First-principles data

We ran transition-state theory on r2SCAN+rVV10 on the etch step (*Si)(*SiH)2SiH + HCl(g) → (*SiH)2SiHCl + *SiH (HCl breaking the Si-Si back bond) on Si(110) with a single hydrogen atom chemisorbed on each first-layer silicon atom (1.25 nm² surface cell) (remark: this method missed its lab check on barriers) and found that its log10 of the forward rate per vacant site (s⁻¹) from the gas at a reactant partial pressure of 1 Torr and 25 °C is -30.7, its log10 of the forward rate per vacant site (s⁻¹) from the gas at a reactant partial pressure of 1 Torr and 250 °C is -16.2, its log10 of the forward rate per vacant site (s⁻¹) from the gas at a reactant partial pressure of 1 Torr and 600 °C is -8.3 and its log10 of the rate constant in s⁻¹ for reaction from the adsorbed state at 25 °C is -24.0.